| crystal | functional | O 1s shift [eV] | Si 2p shift of the left atom [eV] |
|---|---|---|---|
| silicon dimer functionalized with HS– (left) and –OCH$_{3}$ (right) at a strain of −1% | VASP (PBE, half hole) | -0.38 | 0.58 |